- CaBa2Sb2 [P21/c]: r2SCAN+rVV10 shifted to the HSE06 gap refractive index at 589 nm at 47° to the c axis 3.52, real part of the refractive index for E ∥ b at 589 nm 3.58, index of refraction at 41° to the a-axis for a wavelength of 589 nm 3.59
- Ca5As4P4 [C2/m]: r2SCAN shifted to the HSE06 gap refractive index at 589 nm at 8° to the c axis 3.40, n(589 nm) nearly ⊥ bc 3.65, real part of the refractive index for E ∥ b at 589 nm 3.67